Calculated properties

HSE06 gives interstitial Ti in 4H-SiC (P63mc) (4H polytype, charge 0, spin 1, about Cs symmetry, nucleus: C with 4 Si at 1.80 to 1.97 Å and 1 Ti at 2.14 Å, 2.14 Å from the atom with the most spin, mean of 2 alike) (remark: the ground state is unsure) an A(¹³C) principal value (smallest in magnitude) of -2.36 MHz, an intermediate-magnitude principal value of the ¹³C hyperfine tensor of -2.85 MHz, a largest-magnitude principal value of the ¹³C hyperfine tensor of 4.35 MHz and a core contribution to A_iso(¹³C) of -3.06 MHz.
HSE06 gives a carbon–vacancy defect pair (C(N)–Va(Al)) in wurtzite AlN (charge -1, spin 1/2, about Cs symmetry, nucleus: C with 3 Al at 1.93 to 1.94 Å, part of the defect, 3.4 Å from the atom with the most spin) (remark: this charge is never the stable one) an A(¹³C) principal value (smallest in magnitude) of 2.31 MHz, an intermediate-magnitude principal value of the ¹³C hyperfine tensor of -8.11 MHz, a largest-magnitude principal value of the ¹³C hyperfine tensor of 9.84 MHz and a core contribution to A_iso(¹³C) of 1.40 MHz.
HSE06 gives a carbon self-interstitial in diamond (C) (charge +1, spin 1/2, about D2 symmetry, nucleus: C with 4 C at 1.50 to 1.55 Å, 3.53 Å from the atom with the most spin, mean of 4 alike) an A(¹³C) principal value (smallest in magnitude) of 8.31 MHz, an intermediate-magnitude principal value of the ¹³C hyperfine tensor of 8.48 MHz, a largest-magnitude principal value of the ¹³C hyperfine tensor of 12.0 MHz and a core contribution to A_iso(¹³C) of -0.71 MHz.
HSE06 gives an arsenic–carbon defect pair (As(Si)–Cᵢ) in diamond cubic Si (Fd3̄m, #227) (charge 0, spin 1/2, about Cs symmetry, nucleus: C with 2 Si at 1.85 to 1.86 Å and 1 As at 1.90 Å, part of the defect and with the most spin) (remark: sensitive to the k-mesh) an A(¹³C) principal value (smallest in magnitude) of 18.3 MHz, an intermediate-magnitude principal value of the ¹³C hyperfine tensor of 19.6 MHz, a largest-magnitude principal value of the ¹³C hyperfine tensor of 184 MHz and a core contribution to A_iso(¹³C) of -65.7 MHz.
HSE06 gives a carbon–nitrogen defect pair (C(O)–N(O)) in α-quartz SiO₂ (P3₂21, #154) (charge 0, spin 1/2, about C1 symmetry, nucleus: C with 1 N at 1.45 Å and 2 Si at 1.86 to 1.87 Å, part of the defect and with the most spin) an A(¹³C) principal value (smallest in magnitude) of 6.55 MHz, an intermediate-magnitude principal value of the ¹³C hyperfine tensor of 8.06 MHz, a largest-magnitude principal value of the ¹³C hyperfine tensor of 192 MHz and a core contribution to A_iso(¹³C) of -71.3 MHz.
HSE06 predicts that C on Al's site next to interstitial O in alpha-Al2O3 (R-3c) (charge +2, spin 1/2, about C1 symmetry, nucleus: C with 4 O at 1.37 to 1.41 Å, part of the defect, 2.83 Å from the atom with the most spin) has an A(¹³C) principal value (smallest in magnitude) of -1.07 MHz, an intermediate-magnitude principal value of the ¹³C hyperfine tensor of -3.46 MHz, a largest-magnitude principal value of the ¹³C hyperfine tensor of -4.65 MHz and a core contribution to A_iso(¹³C) of -0.22 MHz.
HSE06 gives a carbon–vacancy defect pair (C(Si)–Va(Si)) in zinc-blende SiGe (F4̄3m, #216) (an ordered alloy, charge -1, spin 1/2, about Cs symmetry, nucleus: C with 4 Ge at 2.07 to 2.09 Å, part of the defect, 4.51 Å from the atom with the most spin) (remark: the ground state is unsure; may be spin-contaminated; rough, as it's sensitive to the k-mesh) an A(¹³C) principal value (smallest in magnitude) of -23.5 MHz, an intermediate-magnitude principal value of the ¹³C hyperfine tensor of -23.6 MHz, a largest-magnitude principal value of the ¹³C hyperfine tensor of -31.3 MHz and a core contribution to A_iso(¹³C) of 2.32 MHz.
HSE06 gives C on O's site in MgO (Fm-3m) (charge -1, spin 1/2, about D3d symmetry, nucleus: C with 6 Mg at 2.11 Å, part of the defect and with the most spin) an A(¹³C) principal value (smallest in magnitude) of -47.7 MHz, an intermediate-magnitude principal value of the ¹³C hyperfine tensor of -47.7 MHz, a largest-magnitude principal value of the ¹³C hyperfine tensor of 136 MHz and a core contribution to A_iso(¹³C) of -68.6 MHz.